DFT results

## CaPdIn (Pnma)
r2SCAN meta-GGA results
mean Bader charge on calcium atoms: 1.38 e
mean Bader charge on palladium atoms: -1.29 e
mean Bader charge on indium atoms: -0.08 e

## HfIr$_{6}$Si$_{4}$ (P$\bar{6}$m2)
r2SCAN meta-GGA results
mean Bader charge on hafnium atoms: 1.99 e
mean Bader charge on iridium atoms: -1.23 e
mean Bader charge on silicon atoms: 1.35 e

## Ni$_{2}$Cu$_{7}$Zn$_{3}$ (I4/mmm)
r2SCAN meta-GGA results
mean Bader charge on nickel atoms: -0.17 e
mean Bader charge on copper atoms: -0.06 e
mean Bader charge on zinc atoms: 0.25 e

## Fe3NiPt4 (Pmma)
r2SCAN meta-GGA results
mean Bader charge on iron atoms: 0.82 e
mean Bader charge on nickel atoms: 0.32 e
mean Bader charge on platinum atoms: -0.69 e

## C8H15ClN4O3 (P-1)
r2SCAN+rVV10 results
mean Bader charge on carbon atoms: 0.46 e
mean Bader charge on hydrogen atoms: 0.34 e
mean Bader charge on oxygen atoms: -1.27 e
mean Bader charge on nitrogen atoms: -1.07 e
mean Bader charge on chlorine atoms: -0.76 e

## La$_{12}$CuIn$_{3}$ (P4/mmm)
r2SCAN meta-GGA results
mean Bader charge on lanthanum atoms: 0.55 e
mean Bader charge on copper atoms: -1.39 e
mean Bader charge on indium atoms: -1.72 e

## (NO$_{2}$)SbF$_{6}$ (Cmmm)
r2SCAN+rVV10 results
mean Bader charge on antimony atoms: 3.41 e
mean Bader charge on nitrogen atoms: 1.07 e
mean Bader charge on oxygen atoms: -0.08 e
mean Bader charge on fluorine atoms: -0.72 e

## Ba$_{2}$RuCuGa$_{6}$ (R$\bar{3}$m)
r2SCAN meta-GGA results
mean Bader charge on barium atoms: 1.20 e
mean Bader charge on ruthenium atoms: -0.91 e
mean Bader charge on copper atoms: -0.50 e
mean Bader charge on gallium atoms: -0.17 e

## TiNbGaN (P$\bar{6}$m2)
r2SCAN meta-GGA results
mean Bader charge on titanium atoms: 1.48 e
mean Bader charge on niobium atoms: 1.12 e
mean Bader charge on gallium atoms: -0.79 e
mean Bader charge on nitrogen atoms: -1.80 e

## Sc$_{3}$Ga$_{3}$Si (Imm2)
r2SCAN meta-GGA results
mean Bader charge on scandium atoms: 1.49 e
mean Bader charge on gallium atoms: -1.11 e
mean Bader charge on silicon atoms: -1.14 e

## Cs$_{3}$NaPb$_{2}$F$_{9}$ (P$\bar{3}$m1)
r2SCAN meta-GGA results
mean Bader charge on cesium atoms: 0.92 e
mean Bader charge on sodium atoms: 0.91 e
mean Bader charge on lead atoms: 1.74 e
mean Bader charge on fluorine atoms: -0.79 e

## Y$_{3}$Ni$_{8}$Ir (R$\bar{3}$m)
r2SCAN meta-GGA results
mean Bader charge on yttrium atoms: 1.63 e
mean Bader charge on nickel atoms: -0.43 e
mean Bader charge on iridium atoms: -1.48 e

## Hf$_{2}$SeS$_{2}$ (Immm)
r2SCAN meta-GGA results
mean Bader charge on hafnium atoms: 1.95 e
mean Bader charge on selenium atoms: -1.21 e
mean Bader charge on sulfur atoms: -1.34 e

## CaZn$_{3}$Ga$_{2}$ (C2/m)
r2SCAN meta-GGA results
mean Bader charge on calcium atoms: 1.39 e
mean Bader charge on zinc atoms: -0.08 e
mean Bader charge on gallium atoms: -0.58 e

## LiUGeO$_{5}$ (C2/c)
r2SCAN+U results
mean Bader charge on lithium atoms: 0.92 e
mean Bader charge on uranium atoms: 2.91 e
mean Bader charge on germanium atoms: 2.48 e
mean Bader charge on oxygen atoms: -1.26 e

## Rb$_{3}$LiSc$_{2}$Cl$_{9}$ (P$\bar{3}$m1)
r2SCAN+rVV10 results
mean Bader charge on rubidium atoms: 0.88 e
mean Bader charge on lithium atoms: 0.92 e
mean Bader charge on scandium atoms: 1.83 e
mean Bader charge on chlorine atoms: -0.80 e

## Mg6CdZnO8 (P4/mmm)
r2SCAN meta-GGA results
mean Bader charge on magnesium atoms: 1.75 e
mean Bader charge on cadmium atoms: 1.25 e
mean Bader charge on zinc atoms: 1.30 e
mean Bader charge on oxygen atoms: -1.63 e

## C$_{7}$H$_{6}$HgI$_{2}$N$_{2}$ (P2$_{1}$/c)
r2SCAN+rVV10 results
mean Bader charge on mercury atoms: 0.55 e
mean Bader charge on carbon atoms: 0.26 e
mean Bader charge on nitrogen atoms: -1.32 e
mean Bader charge on hydrogen atoms: 0.15 e
mean Bader charge on iodine atoms: -0.32 e

## Ti$_{2}$AgAu (P4mm)
r2SCAN meta-GGA results
mean Bader charge on titanium atoms: 0.88 e
mean Bader charge on silver atoms: -0.64 e
mean Bader charge on gold atoms: -1.12 e

## Cr2Ni9Ir (P-1)
r2SCAN meta-GGA results
mean Bader charge on chromium atoms: 0.81 e
mean Bader charge on nickel atoms: -0.10 e
mean Bader charge on iridium atoms: -0.72 e

## BaCuCo$_{2}$Cl$_{8}$ (P$\bar{1}$)
r2SCAN+U+rVV10 results
mean Bader charge on barium atoms: 1.67 e
mean Bader charge on copper atoms: 1.02 e
mean Bader charge on cobalt atoms: 1.22 e
mean Bader charge on chlorine atoms: -0.64 e

## VCrIr6 (P-6m2)
r2SCAN meta-GGA results
mean Bader charge on vanadium atoms: 1.39 e
mean Bader charge on chromium atoms: 1.13 e
mean Bader charge on iridium atoms: -0.42 e

## Sc4PtAu3 (Pmm2)
r2SCAN meta-GGA results
mean Bader charge on scandium atoms: 1.65 e
mean Bader charge on platinum atoms: -1.82 e
mean Bader charge on gold atoms: -1.60 e

## ZrNiAs (P-6m2)
r2SCAN meta-GGA results
mean Bader charge on zirconium atoms: 1.68 e
mean Bader charge on nickel atoms: -0.63 e
mean Bader charge on arsenic atoms: -1.05 e

## Fe3AuN (Pm-3m)
r2SCAN meta-GGA results
mean Bader charge on iron atoms: 0.84 e
mean Bader charge on gold atoms: -0.96 e
mean Bader charge on nitrogen atoms: -1.55 e

## PdRh$_{2}$S$_{4}$ (Fd$\bar{3}$m)
r2SCAN meta-GGA results
mean Bader charge on palladium atoms: 0.33 e
mean Bader charge on rhodium atoms: 0.59 e
mean Bader charge on sulfur atoms: -0.38 e

## CaIn2Ga2 (I4/mmm)
r2SCAN meta-GGA results
mean Bader charge on calcium atoms: 1.42 e
mean Bader charge on indium atoms: -0.16 e
mean Bader charge on gallium atoms: -0.55 e

## Fe$_{2}$Ni$_{3}$Rh (Cmmm)
r2SCAN meta-GGA results
mean Bader charge on iron atoms: 0.48 e
mean Bader charge on nickel atoms: -0.15 e
mean Bader charge on rhodium atoms: -0.52 e

## Tm6FeSb2 (P-62m)
r2SCAN+rVV10 results
mean Bader charge on thulium atoms: 1.12 e
mean Bader charge on iron atoms: -2.64 e
mean Bader charge on antimony atoms: -2.03 e

## Sr$_{2}$Ag (I4/mcm)
r2SCAN meta-GGA results
mean Bader charge on strontium atoms: 0.93 e
mean Bader charge on silver atoms: -1.87 e

## NaLiCo$_{2}$Cl$_{6}$ (C2/c)
r2SCAN+U+rVV10 results
mean Bader charge on sodium atoms: 0.88 e
mean Bader charge on lithium atoms: 0.92 e
mean Bader charge on cobalt atoms: 1.24 e
mean Bader charge on chlorine atoms: -0.71 e

## Hf9Mo4B (P63/mmc)
r2SCAN meta-GGA results
mean Bader charge on hafnium atoms: 0.85 e
mean Bader charge on molybdenum atoms: -1.34 e
mean Bader charge on boron atoms: -2.30 e